Computed values

compound, symmetry, functional, result
monoclinic ordered AlSiTe0.5S0.5, No. 10, r²SCAN+rVV10, average volume per atom 24 Å³ per atom
monoclinic LaN4Sr, No. 5, r²SCAN+SOC, average volume per atom 15 Å³ per atom
monoclinic ordered In0.2Al0.4Ga0.4P0.2As0.8, No. 8, DFT-r2SCAN, average volume per atom 23 Å³ per atom
rhombohedral AsCsTe2, No. 160, DFT-PBEsol, lowest zone-center optical phonon frequency (negative if imaginary) 48.89 1/cm